DFT results

(Ta, N) co-substituted perovskite SrZrO₃ (1 Ta on Zr sites and 1 N on O sites per 8 formula units), stress-free P1 cell, most stable ordering found, pseudocubic frame with a ≤ b ≤ c
functional: PBEsol on r²SCAN+rVV10 geometries
remark: not checked against measurements
mean N Born charge Z* parallel to a: -2.01 e
bb component of the Born effective charge tensor averaged over N sites: -2.03 e
mean N Born charge Z* parallel to the c axis: -6.01 e